DD-RSH-CAM run on cubic C (space group No. 227), Cu_{C} finished: r_min(Cu–C), charge state q = +2 = 1.80 Å, distance of the Cu atom from the lattice site, charge +2 = 0.06 Å, r_min(Cu–C), charge state q = +1 = 1.80 Å, distance of the Cu atom from the lattice site, charge +1 = 0.05 Å, r_min(Cu–C), charge state q = 0 = 1.79 Å, distance of the Cu atom from the lattice site, charge 0 = 0.00 Å
ωB97M-V//ωB97X-D3(BJ) run on gaseous V(O)Me3, name: trimethyloxovanadium finished: V 3d weight in the excess-electron MO of the relaxed anion = 84 %, C 2p weight in the excess-electron MO of the relaxed anion = 6 %, H 1s weight in the excess-electron MO of the relaxed anion = 4 %, rms radius of the anion orbital holding the extra electron after geometry relaxation = 1.2 Å
ωB97M-V/SMD//B3LYP-D4 run on aqueous cleavage of the Si-O bond of SiH-O at a corner of the cage Si4O6, whose other corners bear H (a cluster model of hydrogen silsesquioxane) by acid hydrolysis with H3O⁺, 3 extra explicit H2O, [etchant] = 1 M, associative pathway (remark: this method missed its lab check; probably too high, as the hydronium must stay beside the bond) finished: ΔG_RC relative to isolated reactants (T = 25 °C) = 38.7 kJ mol⁻¹, ΔG‡(TS1) vs. separated reactants (Si–O formation, 25 °C) = 62.0 kJ mol⁻¹, free energy ΔG of the reaction intermediate referenced to infinitely separated reactants (adduct, 25 °C) = 58.3 kJ mol⁻¹, ΔG(TS2, Si–O cleavage + 2 H transfers) vs. separated reactants at 25 °C = 62.6 kJ mol⁻¹, ΔG_PC relative to isolated reactants (T = 25 °C) = -21.4 kJ mol⁻¹
B3LYP-D4/C-PCM run on Ge–Sn bond cleavage in GeH2(OH)-SnH3 (a cluster model of GeSn) by HF2⁻ in aqueous solution, microsolvated by 3 additional H2O, c(etchant) = 1 mol/L, direct path without an adduct (remark: this method missed its lab check) finished: rise in G at 25 °C evaluated between the same two points as the ωB97M-V barrier = 117.8 kJ mol⁻¹